DFT results

WNiGe [Pnma] by PBEsol => average DOS within approximately ±0.4 eV of the Fermi level 0.493 states/eV per atom
ordered Ag8Si0.5Ge0.5 [C2/m] by r²SCAN => mixing energy relative to Ag8Ge and Ag8Si in the I4/mmm structure 0.294 meV/atom
Y2MnPt3Ga4 [P-4m2], neutral Y vacancy defect (Vac_Y), 30-atom cell by PBEsol => average DOS within approximately ±0.4 eV of the Fermi level 0.580 states/eV per atom, spin polarisation near the Fermi level -14.70 %, net spin magnetic moment per cell 8.425 Bohr magnetons, maximum site-projected spin moment 3.041 Bohr magnetons
Cd5S2Se2Te [P1], neutral Cu interstitial, 30-atom cell, from the pure elements by HSE06 (remark: doubtful: it includes the strain energy of another functional's geometry) => formation energy 1.81 eV
Mn3Si4 [I4/mmm], (001) surface, 9.2 Å film by HSEsol (remark: doubtful: it includes the strain energy of another functional's geometry) => specific surface energy 2.72 J m-2
Zr4AsSe3S2 [C2/m] by TM (remark: doubtful: it includes the strain energy of another functional's geometry) => formation energy -1.45 eV atom⁻¹
TaRh2Zn [I4/mmm], Ga incorporated on the Zn sublattice (Ga_Zn), 1 in 8 by r2SCAN+SOC (remark: doubtful: it includes the strain energy of another functional's geometry) => substitutional energy -0.33 eV
ordered Ge0.5SiSn0.5C [Pmm2] by LDA => average DOS within approximately ±0.4 eV of the Fermi level 0.168 states/eV per atom
TaNbSbO7F [Amm2] by SCAN+rVV10 (remark: doubtful: the cell and its end members may not have kept one structure) => mixing energy relative to Nb2SbO7F and Ta2SbO7F in the Cmmm structure -0.099 meV/atom
Ti4Co3Pt [C2/m] by optPBE-vdW => average DOS within approximately ±0.4 eV of the Fermi level 1.193 states/eV per atom, spin polarisation near the Fermi level 1.24 %, maximum site-projected spin moment 0.428 Bohr magnetons
In2AlPSb2 [I-4m2], Pb substituting for Al, 1 in 5 by HSE06 => calculated HOMO-LUMO gap 0.000 eV
ordered SnS0.5Se1.5 [P3m1], Al incorporated on the Sn sublattice (Al_Sn) (site 1 of 4), 1 in 12 by r2SCAN+D3(BJ) => substitutional energy -0.32 eV
PNO [Cc], S substituting for O, 1 in 12 by r²SCAN => calculated maximum gap around the Fermi energy 5.262 eV, calculated HOMO-LUMO gap 5.262 eV
Cs2PbCrCl6 [I4/m], Sb incorporated on the Pb sublattice (Sb_Pb), 1 in 4 by MS-PBEl => average DOS within approximately ±0.4 eV of the Fermi level 0.159 states/eV per atom, spin polarisation near the Fermi level 99.57 %, net spin magnetic moment per cell 17 Bohr magnetons, maximum site-projected spin moment 3.775 Bohr magnetons
(110) ordered CdSe0.5Te0.5 surface [I-42d], 8.9 Å film by PET-MAD-S 1.6 (machine-learned potential) => specific surface energy 0.31 J m-2
CsMnInCl6 [P312] by r²SCAN => volume 32.9 A^3/atom
ZrFe4Ge2 [P42/mnm] by PBEsol+DMFT => maximum long-time d-shell magnetic moment in the paramagnetic phase 0.749 Bohr magnetons, largest instantaneous d-shell magnetic moment 1.906 Bohr magnetons, mass enhancement m*/m 2.022
CaIrCoSi2 [I-4m2] by r²SCAN => elastic modulus C33 204.2 GPa, elastic modulus C44 90.17 GPa, Poisson's ratio (Hill) 0.222, longitudinal acoustic velocity (polycrystalline average) 5.941 km/s, polycrystalline transverse sound velocity 3.550 km/s, θ_D^el 466.1 K
La3PtTe2, (100) thin film, about 9 Å thick (on the ordered crystal's own axes) by MS1 => average DOS within approximately ±0.2 eV of the Fermi level 0.810 states/eV per atom
In2AlAs2Sb [Cm], (010) surface, 4.3 Å film by PBEsol => ionization potential (IP) 5.14 eV
La3Fe2B2N3 [I4/mmm] by PET-OMat-S (machine-learned potential) => volume 14.3 A^3/atom
CoSnO3 [R-3] by rigid-ion Morse (force field) => volume 11.5 A^3/atom
delta-Al3Ni2 [P-3m1], Sc substituting for Al (6-fold site), 1 in 18 by rev-vdW-DF2 (remark: doubtful: it includes the strain energy of another functional's geometry) => substitutional energy 0.71 eV
GaAl2In3P3Sb3 [Pmm2] by LAK => calculated band gap 0.66 eV